Calculated properties

Gd2MnCo2 (Immm) by MACE-MPA-0 (machine-learned potential) (remark: not the ground state) => lowest optical-branch frequency at the BZ center (negative for an imaginary mode) 82.94 cm-1